DFT results

We ran GAM on Pb2TiSnO6 (#123) and found that its formation energy per atom is -1.59 eV atom⁻¹. When a (100)-oriented surface of YIrSi3 (#107) (t_film = 4.2 Å) is calculated with DFT (r2SCAN), the E_surf is 1.43 J/m².